interstitial C at a Σ17 61.9° (1 -5 5)/(-7 -1 1) asymmetric GB in bcc Mo, MLFF-screened site, rank 20 out of 64 counting from the most stable, areal solute concentration 0.71 atoms/nm² by DFT (r2SCAN) -> nearest-neighbour C–Mo spacing (minimum) 2.05 Å, C solute Bader net charge -1.44 e, C solute Voronoi volume 11.5 Å^3